Calculated properties

* Ba2TiSnS6 (space group P4mm): r²SCAN (remark: doubtful: the cell and its end members may not have kept one structure) ΔE_mix vs. P4mm BaTiS3 and P4mm BaSnS3 43.45 meV atom⁻¹